## Al2O3/SiO2 gate stack on Si(001), O atom (bonded to 2 Si at 1.60 to 1.67 Å with an angle of 139°; 3.3 Å from the defect's centre; 0.8 Å into the amorphous SiO2 from the Si/SiO2 interface at the channel's lower face) at a Si dangling bond (backed by three Si) (charge -1; 0.3 Å into the Si from the Si/SiO2 interface at the channel's lower face) in a stack
PBEsol ΔSCF on HSE06 geometries results
remark: atoms' shifts narrowly missed their lab check; one small model of the interface
ΔBE of O 1s (reference: mean line inside the a-SiO2 on top of the channel, defect absent): -1.44 eV
initial-state part of the O 1s shift (relative to the mean line inside the amorphous SiO2 on the channel's upper face without the defect): -0.63 eV
final-state (screening) part of the O 1s shift (relative to the mean line inside the amorphous SiO2 on the channel's upper face without the defect): -0.81 eV

## germanium-I, C at an interstitial site, total magnetization (μB): 1 for q = +1, 0 for q = 0
r²SCAN results
remark: the spin is unsure; this method missed its lab check
donor level (0/+) above E_v: 0.16 eV
donor level (0/+) below E_c: 0.29 eV

## reaction Hf(NCO)4(g) + e⁻ → Hf(NCO)3(g) + NCO⁺(g) + 2e⁻
ωB97M-V//ωB97X-D3(BJ) results
remark: not checked against measurements
0 K thermochemical limit for the reaction: 17.20 eV

## gas-phase reaction [Ga(SiH3)3]2 → 2 Ga(SiH3)3
a collision-limit estimate on ωB97M-V//PBE0-D3(BJ) results
remark: not checked against measurements
log10 of an upper bound on the high-pressure rate constant in s⁻¹ at 200 °C: 11.6

## SiO2 layer on the (001) surface of silicon, Si dangling bond (backed by three Si, a model of the Pb1 centre) (charge -1; 0.4 Å into the Si from the interface; nearest its centre are Si at 0.0 Å, Si at 2.3 Å and Si at 2.4 Å) in a stack
PBEsol on HSE06 geometries results
remark: atoms' shifts narrowly missed their lab check; one small model of the interface
defect-induced initial-state Si 2p CLS of a single atom at 0.0 Å from the centre of the defect: -1.20 eV
defect-induced initial-state Si 2p CLS of a single atom at 2.3 Å from the centre of the defect: -0.54 eV
initial-state ΔBE(Si 2p) due to the defect (single atom, lower ΔBE of 2 site types 2.4 Å from defect center): -0.64 eV
defect-induced initial-state Si 2p binding-energy shift for one atom 2.4 Å from the defect center (higher-valued of 2 site types at that distance): -0.53 eV
initial-state ΔBE(O 1s) due to the defect (single atom, lower ΔBE of 2 site types 3.4 Å from defect center): -0.66 eV
defect-induced initial-state O 1s binding-energy shift for one atom 3.4 Å from the defect center (higher-valued of 2 site types at that distance): -0.53 eV

## W(OH)3⁻(g) → W(OH)2(g) + OH⁻(g)
ωB97M-V//ωB97X-D3(BJ) results
remark: not checked against measurements; a ground state's spin is unsure
ΔE_diss(0 K): 3.22 eV

## N2H4* + F* → NH2NH* + HF* on Mo(110) predosed to 10.7 F per nm², A = 1.12 nm²
r2SCAN+rVV10//rev-vdW-DF2 results
remark: not checked against measurements; the layer rearranges into a higher form than its reference, and a lower one may exist; an adsorbed state may be short-lived; the layer has a lower arrangement that the search missed
surface reaction energy ΔE, each adsorbate in its own cell: 0.42 eV

## AlN(10-10), with one NH2 on each top Al and one H on each top N, after replacing 1.1 NH2 per nm² by F, cell area 0.93 nm²
r2SCAN+rVV10 results
mean net atomic charge (Bader) before modification, surface Al that gains 1 added F neighbors: 2.51 e
Q_Bader (mean, after modification) of surface Al bonded to 1 added F: 2.53 e
average backbond length to N before the modification for surface Al bound to 1 of the added F (intact backbonds only): 1.898 Å
mean Al–N back-bond length after modification, intact back bonds of surface Al bonded to 1 added F: 1.876 Å

## α-quartz SiO2 [P3221], interstitial Au
HSE06 results
remark: a lower state may be missing; this method missed its lab check
minimum stable charge q_min: -1 e

## IGZO (InGaZnO4) [P2/m, monoclinic], Se replacing O, cation-ordered cell, O site with 2 Ga + 2 Zn neighbours and average bond length 2.03 Å, M = 0 μB at charge +2, M = 1 μB at charge +1
HSE06 results
remark: one charge is never the lowest (negative U)
generalized coordinate change ΔQ, charge states +2/+1: 11.26 amu^½ Å
max. atomic displacement, +2/+1: 0.78 Å

## YAG (yttrium aluminum garnet) [Ia-3d, cubic], B at an interstitial site
DD-RSH-CAM results
minimum B–O interatomic distance in charge state +3: 1.45 Å
minimum B–O interatomic distance in charge state +1: 1.35 Å
minimum B–O interatomic distance in charge state 0: 1.39 Å
minimum B–O interatomic distance in charge state -1: 1.34 Å

## ZrCl4 on free-standing graphene, molecular adsorption, coverage 0.77 nm⁻²
r2SCAN+rVV10 results
Bader net charge on the adsorbed molecule or its fragments: -0.01 e
work function change upon adsorption: 0.10 eV

## bare Ru(0001) surface versus a methylated amorphous SiO2 surface used to model SiOCH, with 2.8 Si-CH3 and 1.4 OH per nm², initial uptake of (1-ethyl-1,4-cyclohexadiene)(ethylbenzene)ruthenium with no inhibitor, precursor pressure of 10 Pa
transition-state theory on r2SCAN+rVV10 (no better than guessing on published processes) results
remark: this method missed its lab check on sticking probabilities; first steps on ideal surfaces, not a film's selectivity; one patch of a glass that a learned potential made; the limits are for a further step that takes 1 s or no time; the slab may have a lower form; this approach missed its lab check on selectivity; uptake on Ru(0001) may be too high; uptake on SiOCH may be too low
lower bound on the orders of magnitude by which uptake is faster on Ru(0001) than on SiOCH at 150 °C: 11.9
lower bound on the orders of magnitude by which uptake is faster on Ru(0001) than on SiOCH at 250 °C: 10.9
lower bound on the orders of magnitude by which uptake is faster on Ru(0001) than on SiOCH at 350 °C: 10.1
upper limit of log10(R_Ru(0001)/R_SiOCH) for uptake at 150 °C: 14.0
upper limit of log10(R_Ru(0001)/R_SiOCH) for uptake at 250 °C: 15.0
upper limit of log10(R_Ru(0001)/R_SiOCH) for uptake at 350 °C: 14.9

## Al(CH3)3F(ads) on W(110)
RPBE//rev-vdW-DF2 results
remark: the same calculation in rev-vdW-DF2 missed its lab check; a pose with a barely broken bond is lower; some starts fell apart, so it may be short-lived
formation energy ΔE_f with respect to solid aluminum and gaseous CH4, HF and H2: 0.69 eV

## diamond cubic silicon [Fd-3m, cubic], complex of Sn at a substitutional site and B at a substitutional site, charge -1, atom: Sn with 1 B at 2.29 Å and 3 Si at 2.56 Å, part of the defect
PBEsol ΔSCF on r2SCAN geometries results
remark: such values missed their lab check, which had only other elements; one k-point can split like atoms by about 0.3 eV
Sn 3d core-level binding energy shift relative to substitutional Sn on the Si site in charge state 0: -0.36 eV

## iridium (Ir) [Fm-3m, cubic], freestanding 1.09-nm-thick (110)-oriented thin film, thickness: 8 atomic layers, top-side adsorbate: ordered H at 9.5 atoms/nm², temperature: 300 K, transport direction: [1-10]
PBEsol + non-self-consistent spin-orbit coupling on rescaled r2SCAN geometries results
remark: not checked against measurements
G_ball/W (ΔE_F = -0.2 eV): 18.0 G₀/nm
G_ball/W (ΔE_F = -0.1 eV): 19.8 G₀/nm
G_ball/W (ΔE_F = +0.1 eV): 20.3 G₀/nm
G_ball/W (ΔE_F = +0.2 eV): 19.6 G₀/nm

## Rh [Fm-3m], V on Rh's site at the 1/2⟨110⟩ 60° dislocation, Burgers vector 1/2⟨110⟩, line along ⟨110⟩, glide plane (111), one defect per 8.0 Å of line
PBEsol results
distance between V and its closest neighboring atom in the bulk: 2.63 Å
Löwdin partial charge of V in bulk material: 0.40 e

## monoclinic HfO2(001) on amorphous SiO2, O atom (bonded to 1 Si at 1.60 Å and 1 Hf at 1.96 Å with an angle of 131°; 5.5 Å from the defect's centre; 0.6 Å into the amorphous SiO2 from the interface) at interstitial H (charge -1; 0.8 Å into the amorphous SiO2 from the interface) in a stack
r2SCAN ΔSCF on HSE06 geometries results
remark: atoms' shifts narrowly missed their lab check; one small model of the interface; includes this model's interface dipole
E_B(O 1s) − mean E_B(O 1s, interior of defect-free monoclinic HfO2): -0.29 eV

## amorphous indium zinc oxide with an atomic In:Zn ratio of 1:1, Zn atom (bonded to 4 O; 3.87 Å from the defect) at interstitial H (charge +1; as a hydroxyl; nearest metals Zn at 2.4 Å, In at 2.5 Å, Zn at 2.6 Å, In at 2.7 Å and Zn at 2.7 Å)
HSE06 on r2SCAN geometries results
remark: such values missed their lab check; a learned potential made the glass; includes a lasting rearrangement of the glass
nuclear quadrupole coupling constant C_Q of ⁶⁷Zn: -13.6 MHz

## [Hf(C3H2O4)(OH)2(H2O)4](aq) ⇌ [Hf(C3H2O4)(OH)3(H2O)]⁻(aq) + 2 H2O + H⁺(aq), ligand, in any protonation state: malonate
ωB97M-V/SMD//B3LYP-D4 with 12 explicit outer waters results
remark: this method missed its lab check; the method's mean absolute error on like measurements is 1.6 log units
dissociation constant (pKa, 25 °C): 4.4
standard reaction free energy ΔG° at 25 °C: 25.1 kJ mol⁻¹

## aqueous-phase conversion of [Al(C6H6O7)(H2O)3]⁺ to [Al(C6H5O7)(H2O)3] with release of H⁺, ligand, in any protonation state: citrate
r2SCAN-D4/SMD//B3LYP-D4 with no outer waters and a literature proton hydration energy results
remark: the same calculation in ωB97M-V/SMD missed its lab check; the method's mean absolute error on like measurements is 4.0 log units
dissociation constant (pKa, 25 °C): -0.6

## Rh–Cs pair (neutral atoms, isolated), lowest state found, head-on (180° c.m. scattering), c.m. energies
scalar-relativistic CCSD(T) results
remark: not checked against measurements
distance of closest approach r_0 at E = 3000 eV: 0.522 Å

## gas-phase dissociative electron attachment e⁻ + MgCpBr → MgCp⁻ + Br
CCSD(T)//ωB97X-D3(BJ) results
remark: not checked against measurements
0 K thermochemical limit for the reaction: 3.31 eV

## SiGe [F-43m], recoiling Si atom, bonded to 4 Ge, 144-atom cell at 0 K, kicked along [0.34 0.92 -1], 49° from pointing at a bonded neighbour, on a line that passes 1.0 Å from the Si atom 3.8 Å ahead, one trajectory after a recoil of 10.9 eV
r2SCAN molecular dynamics results
elapsed time t at peak PE: 157.0 fs
PKA displacement at the potential energy maximum: 4.85 Å
closest approach between any two germanium atoms in the cell: 2.81 Å
d_min(Ge–Si) reached in the cell: 1.98 Å
closest approach between any two silicon atoms in the cell: 2.32 Å

## amorphous phase of In-Ga-Zn-O with 1:3:6 cation stoichiometry, O atom (neighbours Ga at 1.78 Å (which has 3 O), Zn at 1.90 Å (4 O), Zn at 1.97 Å (5 O); 2.91 Å from the defect) at an O vacancy (charge +1; the missing O was bonded to 1 Ga and 3 Zn; nearest metals Ga at 1.8 Å, Zn at 1.9 Å, Zn at 2.1 Å, Zn at 2.6 Å and Zn at 3.3 Å)
HSE06 on r2SCAN geometries results
remark: a learned potential made the glass; this form is never the stable one in HSE06
s-like net spin within the atom's PAW radius: 0.005 electrons
p spin population ρ_p inside the atom's PAW sphere: 0.077 electrons

## the reaction Ta(CH3O)* + H* → Ta* + CH3OH* on Al-terminated Al3Ta(110)
optB88-vdW//rev-vdW-DF2 results
remark: the same calculation in rev-vdW-DF2 missed its lab check; only an estimate, as no saddle converged
activation energy relative to the separately adsorbed reactants: 1.87 eV

## monoclinic HfO2 [P21/c], As on Hf's site, charge -1, no free-carrier scattering, 1e20 defects/cm³, averaged over directions
r2SCAN + T-matrix and Boltzmann transport results
remark: this method missed its lab check on dopants that give free carriers; the defect's scattering is probably a little low; the host's anharmonic force constants fit less well than usual
lattice thermal conductivity at 300 K with defect scattering from force-constant changes only: 11.4 W/m·K

## layer of Ir adatoms on the (110) surface of IrAl with mixed Al-Ir termination, A = 1.02 nm²
rev-vdW-DF2 results
remark: not checked against measurements; lies above a mixture of thinner and denser layers in rev-vdW-DF2
adlayer formation energy per adsorbate at 3.9/nm², with bulk Ir as the reference state: 1.20 eV
adlayer formation energy per adsorbate at 5.9/nm², with bulk Ir as the reference state: 1.14 eV
adlayer formation energy per adsorbate at 7.8/nm², with bulk Ir as the reference state: 0.84 eV
adlayer formation energy per adsorbate at 9.8/nm², with bulk Ir as the reference state: 0.75 eV
adlayer formation energy per adsorbate at 11.7/nm², with bulk Ir as the reference state: 0.59 eV
adlayer formation energy per adsorbate at 13.7/nm², with bulk Ir as the reference state: 0.48 eV

## Ge–Si bond cleavage in Ge(SiH3)(OH)2-SiH3 (a cluster model of SiGe) by F⁻ in aqueous solution, with 2 extra explicit water molecules and 1 M etchant, via a direct route with no adduct, other than the lowest route identified
ωB97M-V/C-PCM//B3LYP-D4 results
remark: this method missed its lab check; rough, as a constrained structure stands in for a saddle; ωB97M-V's barriers for Ge and SiGe are far above those from measured etch rates
activation free energy at 25 °C (largest rise from the reactants or any earlier minimum): 98.5 kJ mol⁻¹

## PtO⁻(g) → Pt⁻(g) + O(g)
ωB97M-V//ωB97X-D3(BJ) results
remark: not checked against measurements; includes a large, rough spin-orbit shift
ΔE_diss(0 K): 4.03 eV

## amorphous indium zinc oxide with an atomic In:Zn ratio of 1:3, O atom (bonded to 3 In and 1 Zn; 3.74 Å from the defect) at an O vacancy holding two H (charge +2; as one H on metal and a hydroxyl; the missing O was bonded to 3 In and 1 Zn; nearest metals Zn at 2.1 Å, In at 2.1 Å, In at 2.2 Å, In at 2.7 Å and Zn at 2.8 Å)
r²SCAN results
remark: not checked against measurements; a learned potential made the glass; without the cell's charged background, about 0.2 eV higher per unit of positive charge; with the core hole its sign may differ
ΔE_B(O 1s, initial state) with respect to the pristine-film O average: -0.21 eV
initial-state O 1s core-level shift (CLS) from the same atom's binding energy in the pristine structure: -0.12 eV

## Al2LiRh [Fm-3m, cubic], after r2SCAN structural relaxation
r2SCAN + Boltzmann transport with a constant mean free path results
remark: this method missed its lab check
apparent carrier concentration from the magnitude of the mean Hall coefficient at 295 K: 10.6 ×10²² cm⁻³
Hall mobility per nm of mean free path at 295 K: 0.703 cm²/Vs